1. RbNaO [No. 129], (100) surface, 6.1 Å slab: BLYP+D3(BJ) calculated band gap 1.24 eV
2. Ir4Cu [I4/m], Au substituting for Cu, 1 in 8: r2SCAN density of states within about 0.4 eV of the Fermi level 0.893 states/eV per atom
3. KNaSrCaBr6 [No. 146]: r2SCAN elastic Debye temperature 159.2 K
4. CaMg3Zn [P21/m]: HSEsol density of states within about 0.2 eV of the Fermi level 0.425 states/eV per atom